| crystal | case | theory | remark | E_act vs. separately adsorbed reactants [eV] |
|---|---|---|---|---|
| the reaction MoH2Cp2* + O* → MoH2(cyclo[CCHCHCHCH])(Cp)* + OH* on Mo(110) precovered with 11.4 O per nm² | 1.75 nm² cell | RPBE//rev-vdW-DF2 | the layer rearranges into a lower form than its reference; the layer has a lower arrangement that the search missed; the layer rearranges into a higher form than its reference, and a lower one may exist | 1.35 |
| elementary step CH3C* + O* → CH2C* + OH* on Rh(111) | - | r2SCAN+rVV10//rev-vdW-DF2 | the same calculation in rev-vdW-DF2 missed its lab check; the slab's lower magnetic state isn't used | 1.53 |
| the reaction CCHCHCHC* + O* → CCHCHCC* + OH* on Ir(211) | - | RPBE//rev-vdW-DF2 | - | 1.64 |
| reaction AlCl2* + CoCl2* → AlCl3* + CoCl* on the Al/Co-terminated CoAl(110) surface | - | rev-vdW-DF2 | this method missed its lab check; the program warned about an electronic state; only an estimate, as no saddle converged | 0.15 |
| reaction RuCp2* + H* → Ru(Cp)* + CpH* on Ru(0001) precovered with 10.1 H per nm² | 1.59 nm² surface supercell | r2SCAN+rVV10//rev-vdW-DF2 | the same calculation in rev-vdW-DF2 missed its lab check on clean surfaces' barriers; the search may have missed a lower arrangement of the layer; the path may rise further; only an estimate, as no saddle converged | 1.95 |
| elementary step NH* + O* → OH* + N* on tetragonal WSi2(112) with Si termination | - | r2SCAN+rVV10//rev-vdW-DF2 | the same calculation in rev-vdW-DF2 missed its lab check; the surface itself rearranges | 0.84 |
| surface reaction TaCl5* + SiI3* ⟶ TaCl4* + SiClI3* on the Si-terminated TaSi2(10-12) slab | - | optB88-vdW//rev-vdW-DF2 | the same calculation in rev-vdW-DF2 missed its lab check; further bonds break past the saddle; the top lies below the separated reactants or products | 0.84 |
| elementary step *ZnF + *H → *Zn + *HF over W(110) | - | optB88-vdW//rev-vdW-DF2 | the same calculation in rev-vdW-DF2 missed its lab check; the saddle is only one stage's, and another may be higher; DFT didn't follow the whole path | 1.53 |
| surface reaction Al(CH3)2* + TiCl4* ⟶ Al(CH3)2Cl* + TiCl3* on the Al-terminated Al3Ti(110) slab | - | r2SCAN+rVV10//rev-vdW-DF2 | the same calculation in rev-vdW-DF2 missed its lab check; may include the slab's own magnetism; further bonds break past the saddle | 0.50 |
| Langmuir–Hinshelwood step Ni(CH2CHCH2)* + H* → Ni* + CH3CHCH2* on the Al/Ni-terminated (110) face of NiAl | - | optB88-vdW//rev-vdW-DF2 | the same calculation in rev-vdW-DF2 missed its lab check; the saddle is only one stage's, and another may be higher; DFT didn't follow the whole path | 1.09 |
| conversion of surface-bound cyclo[CCHCH2CHCHCHCHCH] to cyclo[CCCH2CHCHCHCHCH] by O adatoms, with OH* as co-product, on Cu(111) | - | rev-vdW-DF2 | this method missed its lab check | 0.75 |
| Sc(CH3CH(CH2)CH3)Cl2* + H* → ScCl2* + CH3CH(CH3)CH3* on the Al/Sc-terminated Al3Sc(111) surface | - | optB88-vdW//rev-vdW-DF2 | the same calculation in rev-vdW-DF2 missed its lab check; the saddle is only one stage's, and another may be higher; DFT didn't follow the whole path | 0.79 |
| MoO2Br2* + Si* → MoO2Br* + SiBr* on Si-terminated Mo3Si(110) | - | RPBE//rev-vdW-DF2 | the saddle has no imaginary mode on a rigid slab; the barrier may be too low, as DFT didn't follow the whole path | 0.76 |
| Cl transfer from TiCpCl3* to AlH2* giving TiCpCl2* and AlH2Cl* on Al-terminated γ-TiAl(110) | - | RPBE//rev-vdW-DF2 | may include the slab's own magnetism | 0.52 |
| surface reaction SiH4(ads) + Br(ads) → SiH3(ads) + HBr(ads) on Si-terminated TiSi(210) (lattice parameters b < c < a) | - | RPBE//rev-vdW-DF2 | only an estimate, as no saddle converged | 1.44 |
| reaction MoF6* + H* → MoF5* + HF* on Si-terminated tetragonal MoSi2(112) precovered with 7.3 H per nm² | 1.24 nm² surface supercell | rev-vdW-DF2 | this method missed its lab check on clean surfaces' barriers; the surface itself rearranges; the layer rearranges into a higher form than its reference, and a lower one may exist; a ligand has nearly left the adsorbed molecule; a lower path, on which other bonds change too, may exist | 2.28 |
| the reaction acac* + CH3OH* → Hacac* + CH3O* on Co(0001) | Hacac: acetylacetone (enol), acac: acetylacetonate | optB88-vdW//rev-vdW-DF2 | the same calculation in rev-vdW-DF2 missed its lab check | 0.32 |
| reaction Cu(CH3)* + H* → Cu* + CH4* on Al-terminated θ-CuAl2(001) | - | rev-vdW-DF2 | this method missed its lab check; the saddle is only one stage's, and another may be higher; a lower minimum lies just before the saddle; DFT didn't follow the whole path | 0.72 |
| reaction HCl* + O* → OH* + Cl* on Ni/Si-terminated NiSi(010) (axes b < a < c) | - | RPBE//rev-vdW-DF2 | - | 0.03 |